When a neutral yttrium vacancy defect (Vac_{Y}) in Ag1 Ge2 Si3 Y4 (R-3m) (Y-rich) is calculated with r²SCAN, the formation energy E_f is 3.68 eV.
We ran r²SCAN on a neutral nitrogen vacancy defect (Vac_{N}) in Hf1 Mg1 N3 Sc1 (C2/m) (N-rich) and found that its formation energy E_f is 3.65 eV.
When a neutral bismuth vacancy defect (Vac_{Bi}) in Ag1 Bi1 Cd1 Y5 (Fmmm) (Bi-rich) is calculated with r²SCAN, the formation energy E_f is 3.89 eV.
When a neutral nitrogen vacancy defect (Vac_{N}) in Hf1 N2 Ti2 (Immm) (N-rich) is calculated with r²SCAN, the formation energy E_f is 4.44 eV.
We ran r²SCAN+D4 on a neutral selenium vacancy defect (Vac_{Se}) in Al2 Ga1 Se3 (P-3) (Se-rich) and found that its formation energy E_f is 3.63 eV.
We ran r²SCAN on a neutral oxygen vacancy defect (Va_{O}) in palmierite-type Ba3V2O8 (O-rich) and found that its formation energy E_f is 5.50 eV.
We ran r²SCAN on a neutral O vacancy in NiCr3Ru4(BO3)8 (P-1) (O-rich) and found that its formation energy E_f is 5.32 eV.
When a neutral O vacancy in Mg3V2O8 (Cmce) (O-rich) is calculated with r²SCAN+rVV10, the formation energy E_f is 5.65 eV.
When a neutral platinum vacancy defect (Vac_{Pt}) in Pt5 Si1 Zr1 (P4/mmm) (Pt-rich) is calculated with r²SCAN, the formation energy E_f is 1.72 eV.
When a neutral oxygen vacancy defect (Vac_{O}) in Li1 Mg3 Ni1 O5 (Cm) (O-rich) is calculated with r²SCAN+U, the formation energy E_f is 2.63 eV.
We ran r²SCAN on a neutral zinc vacancy defect (Vac_{Zn}) in Al1 Cu1 Se4 Zn2 (I-42m) (Zn-rich) and found that its formation energy E_f is 2.39 eV.
We ran r²SCAN on a neutral copper vacancy defect (Vac_{Cu}) in Al2 As5 Cu1 Si1 Sn1 (P1) (Cu-rich) and found that its formation energy E_f is 0.99 eV.